Computed values

When an In atom (neighbours O at 2.09, 2.15, 2.16, 2.21, 2.24 and 2.42 Å; nearest metal Ga at 3.06 Å; 4.04 Å from the defect) at an O vacancy holding one H (charge 0; as H on metal; the missing O was bonded to 1 In and 2 Zn; nearest metals Zn at 1.3 Å, Zn at 2.1 Å, In at 2.1 Å, Ga at 3.1 Å and Zn at 3.7 Å) in low-density amorphous structure of InGaZnO4 at 5.53 grams per cubic centimetre is calculated with HSE06 on r²SCAN geometries (remark: a learned potential made the glass; it may ionize in a larger cell; this form is never the stable one in HSE06), the s-orbital spin population in the atom's PAW sphere is 0.006 electrons, the l = 1 projected spin population in the atom's PAW augmentation sphere is 0.001 electrons and the d component of the site-projected spin magnetisation (PAW sphere) is 0.000 electrons.